Calculated properties

| crystal | case | functional | remark | stable charge with the Fermi level at the VBM of Si [e] | stable charge with the Fermi level at the CBM of Si [e] |
|---|---|---|---|---|---|
| interstitial O near the SiO$_{2}$/Si(001) interface under 1.5% biaxial tensile strain | 5.1 Å into amorphous SiO$_{2}$ from interface 2, bonded to 1 O + 1 Si at charge 0 and to 2 Si at charge -2 | TASK | one site in one model; shallow levels aren't counted; the defect moves or rebonds away from this site; its depth differs with its charge | -1 | -2 |
| O vacancy near the interface of HfO$_{2}$ on SiO$_{2}$ on Si(110) | 0.1 Å into the amorphous HfO2 from interface 2, the first interface of SiO2 with HfO2, at a site bonded to 2 Hf + 1 Si | TASK | one site in one model; shallow levels aren't counted; a nearby site is lower; a lower state of another sort isn't counted; a lower structure may be missing | 2 | 0.00 |